ilmenite-type calcium metastannate by DFT (r2SCAN) -> formation energy -2.49 eV per atom
WTiSe3Te (space group #156), biaxially strained by -4.5% in the (0001) plane, cell otherwise fixed by HSE06+D3(BJ) -> mean density of states in a window of roughly ±0.4 eV centred on E_F 0.259 states/eV per atom, strain energy E_s 47.53 meV per atom, average in-plane stress (σ_xx + σ_yy)/2 (tensile > 0) -9.005 GPa